Calculated properties

Calculations on the band of the antisymmetric Si-O stretch of O bonded to two Si (one mode per cell) at the reacting site before the step O-SiH2I* + H2O → O-SiH2(OH)* + HI (earlier: SiH2I2 binds at O-H and loses I as HI) on low-cristobalite SiO$_2$(101) (single-silanol coverage: 4.9 nm⁻²) (1.6 nm² cell) with rev-vdW-DF2 (remark: not checked against measurements) yield an infrared band strength per cell for out-of-plane polarisation of 290 km/mol. With GGA-PBEsol, we obtain for the band of the wag of SiH2 bonded to two Si (mixed with the twist of SiH2 bonded to two Si; one mode per cell) at the reacting site after the step Si2H6(g) → Si2H5* + H* (at the two atoms of one dimer (bare Si and bare Si)) on adsorbate-free Si(001)-(2x1) (2.4 nm² cell) (remark: not checked against measurements; the product may have lower forms) an infrared band strength per cell for out-of-plane polarisation of 1.0 km/mol. Calculations on the band of the rock of NH2 bonded to Si (the highest in wavenumber of 3 such; one mode per cell) at the reacting site after the step N-H* + Hf(NMe2)4 → N-Hf(NMe2)3* + HNMe2 on β-Si$_3$N$_4$(0001) surface terminated with 6.0 NH$_2$ and 6.0 NH per nm² (1.5 nm² cell) with GGA-PBEsol (remark: not checked against measurements; the product may have lower forms) yield an infrared band strength per cell for out-of-plane polarisation of 4.7 km/mol.